ordered Ta0.5Nb0.5As0.5P0.5 (space group Imm2) was studied in PBEsol, where its unit cell dimension a equals 3.345 Å, its lattice parameter b equals 3.405 Å, its lattice parameter c equals 11.44 Å, its theoretical density equals 9.680 g/cm^3, its ⟨d_NN⟩ equals 2.538 Å and its minimum distance between any two atoms equals 2.510 Å.